Be35WSe36 (P3m1)
functional: r2SCAN
bulk modulus K: 79 GPa